crystal, system, functional, remark, isotropic hyperfine interaction with the oxygen-17 nucleus [MHz], ¹⁷O anisotropic HFCC A_aniso (A∥ = A_iso + 2A_aniso) [MHz]
baddeleyite-type HfO2, "iridium at the hafnium position, charge 0, spin 1/2, about C1 symmetry, nucleus: O with 1 Ir at 2.09 Å and 3 Hf at 2.17 to 2.29 Å, 2.09 Å from the atom with the most spin", r2SCAN on HSE06 geometries, in a test radical the isotropic part was over 25% off the all-electron value, -15.2, -7.53